Computed values

At the HSE06+D3 level, orthorhombic SiS2 (-4.5% (010) biaxial strain, out-of-plane dimension fixed) shows a theoretical band gap of 3.84 eV. At the r2SCANh level, Rb1 Se4 Tl1 Y2 in P-6m2, No. 187 (under biaxial strain of +1% in the (11-20) plane) shows a theoretical band gap of 2.66 eV.